Computed values

AlN in P63mc, threading screw (c-type) dislocation, Burgers vector [0001], line along [0001], lowest core structure found, dipole array with cores 19 Å apart / r2SCAN (remark: not checked against measurements) / shortest Al-N bond length at the dislocation core 1.75 Å / largest Al–N bond distance in the core region 2.12 Å